| Crystal | Case | Functional | Remark | Result |
|---|---|---|---|---|
| bare Ge(100) slab with p(2×2) dimer buckling | surface Ge atom (bonded to 2 Ge, and to N of the adsorbate; 0.7 Å below the adsorbate-free surface's top heavy atom) beside reacted NH (inserted into a surface Ge-Ge bond), at a coverage of 0.78/nm² | r2SCAN on r2SCAN+rVV10 geometries | other products may be lower | initial-state Bader charge of Ge (no core hole) 0.63 e |
| rutile GeO2 | Pt_Ge, charge 0, atom: Ge with 6 O at 1.86 to 1.92 Å, 2.9 Å from the defect | DFT-r2SCAN | - | ground-state partial charge on germanium from Bader analysis 2.59 e; Δq_Bader(Ge) relative to the pristine bulk 0.01 e |